formula  space group  theory  a-axis length [Å]  b [Å]  c [Å]
MnGaF$_5$  Cmcm  PBE+U  3.792  10.24  9.839